Simulation summary

Task: estimate the HSE06 on r²SCAN geometries result for an O atom (bonded to 1 In, 1 Ga and 1 Zn; 2.85 Å from the defect) at an O vacancy holding one H (charge +1; as H on metal; the missing O was bonded to 1 In, 1 Ga and 1 Zn; nearest metals Zn at 1.9 Å, Ga at 2.0 Å, In at 2.2 Å, Ga at 2.6 Å and Ga at 2.9 Å) in amorphous InGaZnO4 (remark: such values missed their lab check; a learned potential made the glass).
Answer: NQCC C_Q for ¹⁷O 5.37 MHz